compound, case, theory, remark, ion-clamped dielectric constant perpendicular to c, ε∞ (E ∥ c)
wz-Al₀.₇₅Sc₀.₂₅N alloyed with As at an anion fraction of 2.08%, "zero pressure, one Al₃₆Sc₁₂N₄₇As SQS", PBEsol, the same calculation in r2SCAN+rVV10 missed its lab check, 5.35, 5.71
wurtzite GaN with Zn on 12.5% of the cation sites and Zr on 12.5% of the cation sites, "stress-free, one quasi-random Ga36Zn6Zr6N48 cell", r2SCAN, the same calculation in r2SCAN+rVV10 missed its lab check, 5.91, 6.14